According to harmonic transition-state theory on optB88-vdW//rev-vdW-DF2, (CH3)3CNH2* → CH3C(CH2)(CH3)NH2* + H* on Ru(0001) precovered with 5.9 Cl/nm² (1.02 nm² surface supercell) (remark: the same calculation in rev-vdW-DF2 missed its lab check on clean surfaces' barriers; any barrier to entering the layer is left out; may be too fast, as any rise to the separated fragments isn't counted) has a log₁₀ of the reaction probability per gas-surface collision at 300 °C, without blocking by the layer of -1.4.